Computed values

[r²SCAN+rVV10] unsupported ultrathin film of alpha-phase Al2O3 (corundum, R-3c) consisting of 7 cation layers parallel to (0001), indexed on a 4.8 × 4.8 × 13.0 Å cell, 2×2 cell, bare, doped with 1 Sc for Al per 78 Å² cell, dopants in the outermost cation layer (remark: this method missed its lab check): Sc dopant segregation energy from the center of the film (negative favors segregation) = -0.614 eV per Sc
[one-shot HSE06 on r²SCAN+rVV10 orbitals and geometries] β-Ga2O3 film (C2/m phase, (100) orientation, free-standing, 6 cation layers), indexed on a 12.2 × 3.0 × 5.8 Å cell, 2×1 cell, bare, doped with 1 Sc for Ga per 35 Å² cell, dopants in the outermost cation layer (remark: the same calculation in r2SCAN+rVV10 missed its lab check): Sc dopant segregation energy from the center of the film (negative favors segregation) = -0.158 eV per Sc